DFT results

β-trisilicon tetranitride, defect pair of Si-site C and a vacancy on the N sublattice (CSi–VN), charge 0, spin 1/2, on the N site with 3 Si at a mean 1.73 Å, about Cs symmetry, nucleus: N with 1 C at 1.45 Å and 2 Si at 1.76 Å, 1.45 Å from the atom with the most spin by PBEsol on HSE06 geometries (remark: the sign means little, as η is near 1) -> CQ(¹⁴N) -2.93 MHz